Calculated properties

Within DFT-r2SCAN, a (110) slab of Sr-Mg-Au compound Sr₂MgAu in P4/mmm (16.1-Å-thick slab) is found to have a work function of 2.6 eV.
Within HSE12s, a (110) slab of Sr-Mg-In compound Sr₅MgIn₄ in P4/mmm (11.4-Å-thick slab) is found to have a work function of 2.9 eV.
A (311) slab of L12-ordered Au₃Cu (3.6-Å-thick slab) was studied in DFT-PBEsol, where its work function equals 5.0 eV.
A (10-10) slab of Sc-Au-In compound ScAuIn in P-62m (4.4-Å-thick slab) was studied in DFT-PBEsol, where its work function equals 4.1 eV.
Within BEEF-vdW, a (11-20) slab of Co-Pd compound Co₅Pd₃ in P3m1 (6.5-Å-thick slab) is found to have a work function of 4.8 eV.
A (010) slab of Ta-W-Mo compound Ta₂WMo₂ in Fmm2 (9.1-Å-thick slab) was studied in DFT-PBEsol, where its work function equals 4.7 eV.
Within DFT-r2SCAN, a (100) slab of Co-Ag-Al compound CoAgAl₂ in I-4m2 (5.5-Å-thick slab) is found to have a work function of 4.5 eV.
Within r2SCAN+D3(BJ), a (001) slab of BaPdGe (barium palladium germanide) in P2₁3 (13.5-Å-thick slab) is found to have a work function of 3.0 eV.